Computed values

Formula  Space group  Theory  Density of states within about 0.2 eV of the Fermi energy [states/eV per atom]
monoclinic ordered Hf0.25Zr0.25Ti0.5N  C2/m  DFT (PBEsol)  0.383
hexagonal InTaZrC  P-6m2  DFT (PBEsol)  0.342